Simulation summary

r2SCAN meta-GGA gives CsF6InPb in Imma a calculated smallest same-k valence-to-conduction gap with SOC of 3.96 eV.

r²SCAN+rVV10 predicts that AsBiCu2Rb4 in Amm2 has a calculated smallest same-k valence-to-conduction gap with SOC of 1.05 eV.

r²SCAN+rVV10 gives C28H38Br2Cu2N2P2PtS2 in P-1 a calculated smallest same-k valence-to-conduction gap with SOC of 2.63 eV.

r2SCAN meta-GGA gives K2Pt(CN)6 (potassium hexacyanoplatinate) in P-31m a calculated smallest same-k valence-to-conduction gap with SOC of 5.97 eV.

r²SCAN+rVV10 gives MgIn2Te4 (magnesium indium telluride) in P-42m a calculated smallest same-k valence-to-conduction gap with SOC of 1.02 eV.

r2SCAN meta-GGA gives LiN4Sc2Ta in Fmm2 a calculated smallest same-k valence-to-conduction gap with SOC of 1.16 eV.

r²SCAN+rVV10 predicts that In3PaSe6Sr2 in C2/m has a calculated smallest same-k valence-to-conduction gap with SOC of 0.92 eV.

r²SCAN+rVV10 predicts that La3GaTe6 in Cmc21 has a calculated smallest same-k valence-to-conduction gap with SOC of 1.12 eV.

r2SCAN meta-GGA predicts that B4O12Sc3Tl in R32 has a calculated smallest same-k valence-to-conduction gap with SOC of 1.71 eV.

r2SCAN meta-GGA gives AcH2F in P63/mmc a calculated smallest same-k valence-to-conduction gap with SOC of 3.37 eV.

r²SCAN+rVV10 gives AlBiTe3 in P21/m a calculated smallest same-k valence-to-conduction gap with SOC of 0.12 eV.

r2SCAN meta-GGA gives IrLaSi in P4/nmm a calculated smallest same-k valence-to-conduction gap with SOC of 0.43 eV.

r²SCAN+rVV10 predicts that CdF6Sn2 in P-1 has a calculated smallest same-k valence-to-conduction gap with SOC of 3.22 eV.

r²SCAN+rVV10 gives BaSn4Te5 in Immm a calculated smallest same-k valence-to-conduction gap with SOC of 0.41 eV.

r2SCAN meta-GGA predicts that langbeinite-type dithallium dicadmium sulfate has a calculated smallest same-k valence-to-conduction gap with SOC of 4.76 eV.

r²SCAN+rVV10 gives Tl2CdBr4 in Pbam a calculated smallest same-k valence-to-conduction gap with SOC of 2.97 eV.